{"compound": "Sc3CuSi2", "space_group": "Pnma", "method": "DFT-r2SCAN", "relative mass increase Δm/m0 for the first Ni uptake step [%]": 28.8}
{"compound": "Al2Ti5N3", "space_group": "R-3m, rhombohedral", "method": "DFT-r2SCAN", "relative mass increase Δm/m0 for the first Ni uptake step [%]": 10.5}
{"compound": "Ga4SiO8", "space_group": "C2/m, monoclinic", "method": "DFT-r2SCAN", "relative mass increase Δm/m0 for the first Ni uptake step [%]": 114.7}
{"compound": "rutile niobium dioxide", "space_group": "P42/mnm, tetragonal", "method": "DFT-r2SCAN", "relative mass increase Δm/m0 for the first Ni uptake step [%]": 40.5}